PBEsol gives ZrAgCd2 (space group P4/mmm) a resistivity at 300 K of 32.2 μΩ cm. SevenNet-l3i5 (machine-learned potential) gives Cu₂CdSiSeTe₃ (space group Cm) a formation energy of -0.23 eV/atom.